{"compound": "(100) LiF", "system": "ligand transfer F* + TaCl5 → Cl* + TaFCl4, which hands Cl to a top Li atom (originally bonded to 5 F), 1.18 nm² slab cell", "method": "r2SCAN+rVV10", "remark": "the saddle may be that of another motion", "r(Cl-Li) at the TS, bond formed [Å]": 2.37, "r(Ta-F) at the TS, bond formed [Å]": 1.89, "r(Ta-Cl) at the TS, bond broken [Å]": 4.05, "length of the shortest of 5 scissile F-Li bonds in the transition-state geometry [Å]": 3.55, "F–Li separation at the saddle point (longest of 5 bonds broken in the reaction) [Å]": 6.23, "lower bound for the TS imaginary mode (magnitude) [cm⁻¹]": 18}